{"compound": "AlGaNP", "space_group": "P1", "system": "uniaxially strained by +1.5% along [100]", "method": "DFT-PBEsol", "strain-induced change in total energy [meV per atom]": 1.081, "stress along the uniaxial loading direction (positive for tension) [GPa]": 1.745}
{"compound": "MgCu5", "space_group": "P6/mmm", "method": "SevenNet-0 (machine-learned potential)", "remark": "without LO-TO splitting", "highest phonon wavenumber at q = 0 (without LO–TO splitting) [cm^-1]": 298}
{"compound": "CdZnO2", "space_group": "Pmc21", "method": "PET-OMat-S (machine-learned potential)", "mean atomic volume [Å³/atom]": 14.6}
{"compound": "TaMoRu3Ir3", "space_group": "P-6m2", "method": "DFT-HSE06", "calculated band gap E_g [eV]": 0.00}
{"compound": "TiIrCu2", "space_group": "P4/mmm", "method": "DFT-HSE06", "remark": "doubtful: it includes the strain energy of another functional's geometry", "enthalpy of formation [eV atom⁻¹]": -0.30}
{"compound": "BiSb3Se4Te2", "space_group": "Cm", "method": "vdW-DF2", "calculated minimum direct energy gap [eV]": 0.295}
{"compound": "Ti2Pd2LiAg", "space_group": "Amm2", "method": "MACE-MPA-0 (machine-learned potential)", "enthalpy of formation [eV atom⁻¹]": -0.31}
{"compound": "HfCo5", "space_group": "Cmmm", "method": "DFT-HSE06", "remark": "doubtful: the cell isn't fully relaxed", "net magnetic moment μ [μ_B/atom]": 1.39}